Compound & System & Functional & Remark & Result \\
\hline
H3PO4-assisted Si-N hydrolysis step in aqueous etching of SiCN (modeled by the SiF3-N(CH3)SiH3 cluster) & associative attack at 1 molar etchant, with 3 more water molecules included explicitly & ωB97M-V/SMD//B3LYP-D4 & this method missed its lab check & G(reactant complex) − G(separated reactants) at 25 °C 23.4 kJ mol⁻¹; Gibbs free energy change at 25 °C from the separated reactants to transition state 1 (Si-O bond-forming step) 30.4 kJ mol⁻¹; Gibbs energy change from the separated reactants to the first intermediate (adduct) at 25 °C 13.0 kJ mol⁻¹; Gibbs free energy of TS2 (2 H transfers) relative to the separated reactants at 25 °C 34.3 kJ mol⁻¹; Gibbs energy ΔG of the 2nd intermediate (addition complex) relative to the infinitely separated reactants at 25 °C -18.4 kJ mol⁻¹; ΔG(isolated reactants → TS3) at 25 °C with the Si-O bond forming in TS3 -0.5 kJ mol⁻¹ \\
H-passivated Ge(111) & reaction SiH3CH3(g) + H* → SiH2CH3* + H2(g) (exchange with a surface group; the two bonds swap partners) at a surface Ge atom, lateral cell area of 1.25 nm² & transition-state theory on ωB97M-V//r2SCAN+rVV10 with a CCSD(T) cluster correction & not checked against measurements & base-10 logarithm of the per-site rate (s⁻¹, per free site) of barrier crossing from the gas at 1 Torr and 300 °C -18.5; base-10 logarithm of the per-site rate (s⁻¹, per free site) of barrier crossing from the gas at 1 Torr and 400 °C -15.3; base-10 logarithm of the per-site rate (s⁻¹, per free site) of barrier crossing from the gas at 1 Torr and 500 °C -12.9; common logarithm of the rate constant in s⁻¹ for the adsorbed reactant to cross the barrier at 300 °C -10.5; common logarithm of the rate constant in s⁻¹ for the adsorbed reactant to cross the barrier at 400 °C -7.2; common logarithm of the rate constant in s⁻¹ for the adsorbed reactant to cross the barrier at 500 °C -4.7 \\
SiH3(ads) → SiH2(ads) + H(ads) on Si-terminated IrSi(011), axes b < a < c, at an Si precoverage of 15.3 nm⁻² & lateral cell area: 1.57 nm² & r2SCAN+rVV10//rev-vdW-DF2 & the same calculation in rev-vdW-DF2 missed its lab check on clean surfaces' barriers; the layer is metastable & activation barrier relative to the adsorbed reactant 0.96 eV \\
Al bearing 2 N(CH3)2 ligands, adsorbed on the mixed Al–Ru-terminated (110) facet of RuAl & - & rev-vdW-DF2 & this method missed its lab check & E_f (vs. Al(s), CH4(g), NH3(g), H2(g)) 1.03 eV \\
electron-attachment-induced cleavage of vapor-phase ZrCl3(NiPr2) into neutral ZrCl2(NiPr2) and the atomic chlorine anion & - & B2GP-PLYP-D3(BJ)//ωB97X-D3(BJ) & not checked against measurements & thermodynamic threshold (T = 0 K) 1.67 eV \\
the reaction WO2Cl2(g) + 1/2 CH3CH2OH(g) → W(s) + CO2(g) + 2 HCl(g) + 1/2 H2O(g) & - & r2SCAN+rVV10//rev-vdW-DF2 & this method missed its lab check, putting depositions too far uphill & reaction energy (electronic) 1.96 eV; free energy change of the reaction at 200 °C, 1 bar of each gas 0.60 eV; free energy change of the reaction at 300 °C, 1 bar of each gas 0.36 eV; free energy change of the reaction at 400 °C, 1 bar of each gas 0.11 eV \\
gallium arsenide (GaAs) & O_As-As_Ga associate, charge -1, atom: Ga with 1 O at 1.89 Å and 3 As at 2.44 to 2.56 Å, 1.9 Å from the defect & PBEsol ΔSCF on r2SCAN geometries & such values missed their lab check, which had only other elements; one k-point can split like atoms by about 0.3 eV; it probably gave Ga-O's shift in GaAs the wrong sign & Ga 2p core-electron binding energy shift (ΔCEBE) relative to the pristine lattice -0.17 eV \\
sinoite (disilicon dinitride oxide) & Mn_Si center, charge 0, spin 3/2, about C1 symmetry, nucleus: Si with 1 O at 1.62 Å and 3 N at 1.70 to 1.73 Å, 3.02 Å from the atom with the most spin & r2SCAN on HSE06 geometries & - & spin density integrated over the atom's Voronoi cell 0.014 electrons \\
bare CoSi2(111), ending in a Si-Co-Si trilayer & ordered monolayer of the carboxylic acid C7H6O2 (R-COOH → RCOO* + ½ H2, R = phenyl), 2-molecule cell, 3.28 molecules/nm² & optB88-vdW on rev-vdW-DF2 geometries & this kind of calculation missed its lab check; such changes were mostly too negative; noisy by about 0.05 eV & ΔΦ -2.31 eV \\
amorphous In-Zn oxide (In:Zn = 1:3) & Zn atom (bonded to 4 O; 2.46 Å from the defect) at an O vacancy with one H 3.0 Å away (charge -1; as H on metal; the missing O was bonded to 1 In and 3 Zn; the metals nearest to the vacant site are Zn at 1.4 Å, Zn at 1.5 Å, In at 2.1 Å, Zn at 2.5 Å and Zn at 3.2 Å) & DFT-r2SCAN & not checked against measurements; a learned potential made the glass; it may ionize in a larger cell; metals trap two of the electrons, and in HSE06 such forms are almost never as stable as charge +1; without the cell's charged background, about 0.2 eV higher per unit of positive charge; with the core hole its sign may differ & Zn 1s binding energy shift without final-state effects, relative to the Zn average in the defect-free film 0.18 eV; initial-state chemical shift of the Zn 1s XPS binding energy from the same atom's defect-free value 0.37 eV \\
clean Rh(111) & band of the symmetric C-H stretch of CH3 bonded to Al and Rh (one mode per cell) at the reacting site after the step AlMe3 → AlMe2* + Me*, A_cell = 1.0 nm² & r2SCAN+rVV10 & the product may have lower forms & mean bond distance of the stretching bonds 1.099 angstrom; Cartesian IFC between the bonded atoms in the bond direction 28.7 eV/Å² \\
reaction HfI4(g) + 1/2 Si2Cl6(g) + 7/2 H2(g) → HfSi(s) + 3 HCl(g) + 4 HI(g) & - & RPBE//rev-vdW-DF2 & this method missed its lab check, putting depositions too far uphill & reaction energy (electronic) 5.40 eV; free energy change of the reaction at 200 °C, 1 bar of each gas 3.89 eV; free energy change of the reaction at 300 °C, 1 bar of each gas 3.60 eV; free energy change of the reaction at 400 °C, 1 bar of each gas 3.32 eV \\